DFT results

Mg4SSe3 (space group Amm2), +3.6% biaxial strain in the (001) plane, other dimensions held by DD-r2SCANH → calculated electronic band gap 4.16 eV
Ta<sub>3</sub>MoN<sub>2</sub> (space group P3m1, trigonal), under biaxial strain of -3% in the (0001) plane by r2SCAN+SOC → calculated electronic band gap 0.00 eV
HfTiCu (space group P4/nmm) by r2SCAN meta-GGA → calculated electronic band gap 0.00 eV
NiAu<sub>2</sub>In<sub>2</sub> (space group P-3m1, trigonal) by DFT (PBEsol) → calculated electronic band gap 0.00 eV
ordered Zr<sub>0.5</sub>Ti<sub>2.5</sub>S<sub>4</sub> (space group Cmmm, orthorhombic), under uniaxial strain of +3% in the [001] direction by BEEF-vdW → calculated electronic band gap 0.00 eV
SrCu<sub>4</sub>Sb<sub>4</sub> (space group I4/m, tetragonal) by HSE06 hybrid DFT → calculated electronic band gap 0.00 eV
Zn<sub>3</sub>S<sub>2</sub>Se (space group P6<sub>3</sub>mc, hexagonal) by GW (G0W0 from r2SCAN) → calculated electronic band gap 3.07 eV
SrAlBr6 (space group Fm-3m) by rSCAN → calculated electronic band gap 0.00 eV
FeCo4Ga5 (space group P4/mmm) by r2SCAN+rVV10 → calculated electronic band gap 0.00 eV
CeIrGe<sub>3</sub> (space group I4mm, tetragonal) by PBEsol+SOC → calculated electronic band gap 0.00 eV; vs measured: band gap = 0 eV (BaNiSn3 type, a metal, no gap)
Al3B2Sb5 (space group I-4m2), -1.5% biaxial strain in the (001) plane by sX-LDA → calculated electronic band gap 0.47 eV
SrBi<sub>2</sub>SnO<sub>6</sub> (space group R3, rhombohedral) by EV93 (remark: doubtful: the cells may differ in a second way, such as a distortion that only some of them made, so their differences needn't come from the stated change) → calculated electronic band gap 3.35 eV
Sc2TaMn (space group Imm2) by r2SCAN meta-GGA → calculated electronic band gap 0.00 eV
PbZnS<sub>2</sub> (space group R-3m, rhombohedral), at 1.5 gigapascals by r2SCAN meta-GGA → calculated electronic band gap 0.36 eV
Ag<sub>2</sub>ZnSiS<sub>4</sub> (space group Pc, monoclinic) by N12 → calculated electronic band gap 2.07 eV; vs measured: band gap = 3.28 eV (monoclinic, direct)
Li2Ba7Sn2P12O40 (space group P-1) by RS-DDH → calculated electronic band gap 6.74 eV
HfRh<sub>6</sub>Sn (space group P4/mmm, tetragonal) by PBEsol+SOC → calculated electronic band gap 0.00 eV
MgSnPAs (space group I2<sub>1</sub>2<sub>1</sub>2<sub>1</sub>, orthorhombic) by HSE06 hybrid DFT → calculated electronic band gap 1.71 eV
BaZrP<sub>2</sub> (space group R-3m, rhombohedral) by r2SCAN+SOC → calculated electronic band gap 0.00 eV
RuCo7 (space group P-6m2) by HSE06 hybrid DFT → calculated electronic band gap 0.00 eV
ordered ZrSi<sub>0.5</sub>Ge<sub>1.5</sub> (space group C2, monoclinic) by OFR2 → calculated electronic band gap 0.00 eV
Ba3PbO4 (space group Amm2) by r2SCAN meta-GGA → calculated electronic band gap 2.23 eV
Ti3Al (space group Pm-3n) by HSE06 hybrid DFT → calculated electronic band gap 0.00 eV; vs measured: Ti3Al (P63/mmc): band gap = 0 eV (metallic, no gap)
CaLa2O4 (space group Fd-3m), on the lattice of CaLu2O4 by HSE06 hybrid DFT → calculated electronic band gap 5.01 eV
V<sub>7</sub>Ru (space group I4/mmm, tetragonal) by HSE06 hybrid DFT → calculated electronic band gap 0.00 eV
cubic K2SnCl6 (space group Fm-3m) by r2SCAN meta-GGA → calculated electronic band gap 2.99 eV
Ca<sub>2</sub>ZnSb<sub>2</sub> (space group C2/m, monoclinic), (010) in-plane biaxial strain of +2%, no out-of-plane cell relaxation by DFT (PBEsol) → calculated electronic band gap 0.00 eV
In5AlN3As3 (space group P3m1), +1.5% shear strain between [0001] and [11-20] by HSE06 hybrid DFT → calculated electronic band gap 0.00 eV
BaAgAlGa<sub>2</sub> (space group Imm2, orthorhombic) by DFT (PBEsol) → calculated electronic band gap 0.00 eV
V<sub>2</sub>Sn<sub>3</sub>Se<sub>10</sub> (space group P-3m1, trigonal), at 2 gigapascals by DFT-LDA → calculated electronic band gap 0.00 eV
CdHg<sub>2</sub>Zn<sub>2</sub>Se<sub>5</sub> (space group R3m, rhombohedral), R3m atomic arrangement with 12% mixed pairs by HSE06 hybrid DFT → calculated electronic band gap 0.83 eV
PbZnSTe (space group I-4m2, tetragonal), keeping the PbCdSTe lattice by HSE06 hybrid DFT (remark: doubtful) → calculated electronic band gap 0.26 eV